crystal; space group; case; theory; result
Nb2RuAl3; P63/mmc; (10-11) surface; DFT-r2SCAN; surface energy 2.3 J/m2
Th4OsBi3; No. 13; (121) face; r²SCAN+rVV10; surface energy 0.9 J/m2
HfCu; No. 129; -; r²SCAN, from the optical spectrum; plasma energy of the free electrons 4.88 eV
CaO3; Aea2; -; r²SCAN, quasi-harmonic to first order; "mean linear thermal expansion at 300 K by r2SCAN 13.2 10⁻⁶/K; mean linear thermal expansion from 300 to 1000 K by r2SCAN 14.9 10⁻⁶/K; mean Grüneisen parameter at 300 K by r2SCAN 1.16; thermal pressure coefficient at 300 K by r2SCAN 3.02 MPa/K"